Simulation summary

compound	case	theory	change in zero-point energy from initial state to transition state [eV]	ΔZPE of reaction with the products at infinite separation [eV]
Si(100)-(2×1):F with one F on each dimer atom	etch step (*Ge)SiF3 + *Ge-F → *Ge + *Ge + SiF4(g) (SiF4 leaving, with a neighbour's F; once the site has reacted with 2 F2; Ge in place of two of the site's Si neighbours), lateral cell area of 1.18 nm²	r²SCAN+rVV10	-0.02	-0.02